Computed values

HSE06 at r2SCAN's lattice gives the B–Ga complex (BAl–GaAl) in wurtzite aluminum nitride (C1 geometry, q = +1) an interatomic distance d_B–N from the defect B, averaged over 3 adjacent N atoms of 1.523 Å.